First-principles data

With HSE06, we obtain for Al on Si's site next to B on Si's site in HfSiO4 (space group I41/amd) (remark: the host may rearrange around Al_Si–B_Si(+1); Al_Si–B_Si can rearrange into a lower defect) a total magnetic moment in charge state +1 of 1 Bohr magnetons.

With r2SCAN with HSE06 band edges, we obtain for C on O's site in BaTiO3 (space group C2221) (site 8c at 0.0 0.16 0.92) an unpaired-electron count n_unp at a net charge of +4 of 0.00, an unpaired-electron count n_unp at a net charge of +2 of 0.00, an unpaired-electron count n_unp at a net charge of +1 of 1, an unpaired-electron count n_unp at a net charge of 0 of 0.00 and an unpaired-electron count n_unp at a net charge of -2 of 0.00.

With DD-RSH-CAM, we obtain for the point defect V_O in Ge3O9Sb2 (space group P63/m) (remark: From another starting structure this defect rearranged the whole cell, so a lower form exists, its energies are upper limits, and its levels may be wrong) an acceptor ionization energy (0/-1) of 4.80 eV, an acceptor level (0/-1) below E_c of 1.04 eV, a double acceptor level (-1/-2) above E_v of 4.97 eV and a double acceptor level (-1/-2) below E_c of 0.87 eV.

With r2SCAN+rVV10, we obtain for MnNi3Te8 (space group C2/m) an exfoliation energy per unit area of 30.6 meV/Å², an E_exfol/atom of 133 meV per atom, an E_exf (lower-energy stacking) of 31.0 meV/Å², a N(E_F) of the monolayer of 0.49 per eV per atom and a monolayer WF of 4.67 eV.

With r2SCAN with HSE06 band edges, we obtain for the point defect S_i in AgS3Ta (space group Cmcm) (defect formation energy minimized over growth conditions) (remark: further charges may be stable) a formation energy for E_F in the middle of the band gap of 1.59 eV.

Calculations on the point defect O_i in BiO8P2Y (space group I-4m2) with r2SCAN with HSE06 band edges yield a donor level (+1/0) above E_v of 0.85 eV, a donor ionization energy (+1/0) of 5.39 eV, a transition level (0/-2) above E_v of 2.69 eV and a transition level (0/-2) below E_c of 3.55 eV.

Calculations on AgGa2Sr5(001) surface (space group I4/mcm) (a half layer of Ag termination above 2 Sr) with r²SCAN yield a specific surface energy of 0.42 J/m².

Calculations on the (101) surface of AgCuZnSiTe4 (space group I-4) (ending in half a plane of Zn over Te, from the bulk band edges) with r2SCAN+rVV10 yield an ionization energy of 4.98 eV.

With r2SCAN with HSE06 band edges, we obtain for the point defect Si_i in CdP2Si (space group I-42d) (remark: further charges may be stable) a transition level (+4/+3) above E_v of 0.06 eV, a transition level (+4/+3) below E_c of 1.95 eV, a triple donor level (+3/+2) above E_v of 0.32 eV, a triple donor level (+3/+2) below E_c of 1.69 eV, a transition level (+2/0) above E_v of 1.05 eV and a transition level (+2/0) below E_c of 0.96 eV.

With HSE06, we obtain for BeCdP4Si2(100) surface (space group I-4) (2 P termination above BeCdSi2, from the bulk band edges) an E_vac − E_CBM of 3.77 eV.

Calculations on the point defect Zn_Cd in CdSe5Zn4 (space group I-4m2) (defect formation energy minimized over growth conditions) with r2SCAN with HSE06 band edges yield a formation energy for E_F in the middle of the band gap of -0.03 eV.

Calculations on the (O_F–V_Ca) defect complex in fluorite CaF2 with HSE06 (remark: the host may rearrange around O_F–v_Ca(-1); O_F–v_Ca can rearrange into a lower defect; another spin is within 0.1 eV) yield a total magnetic moment in charge state -1 of 0 Bohr magnetons.

With PBE0, we obtain for the (F_O–V_Hf) defect complex in HfO2 (space group Pca21) (remark: F_O–v_Hf(-5) may not be converged; F_O–v_Hf can rearrange into a lower defect) a transition level (-3/-5) above E_v of 6.47 eV.

With HSE06, we obtain for the (Ge_Y–Hf_Y) defect complex in cubic O3Y2 (space group Ia-3) a total magnetic moment in charge state +2 of 0 Bohr magnetons, a total magnetic moment in charge state 0 of 0 Bohr magnetons, a total magnetic moment in charge state -1 of 1 Bohr magnetons and a total magnetic moment in charge state -2 of 0 Bohr magnetons.

Calculations on the point defect Ag_i in Ag3NbS4 (space group P-43m) with r2SCAN+rVV10 with HSE06 band edges yield an unpaired-electron count n_unp at a net charge of +1 of 0.00 and an unpaired-electron count n_unp at a net charge of 0 of 1.

Calculations on the (Ga_Hf–Y_Hf) defect complex in HfO4Zr (space group Pc) (alloy in an ordered configuration) with HSE06 yield a binding energy (E_F at midgap, positive if bound) of -0.06 eV.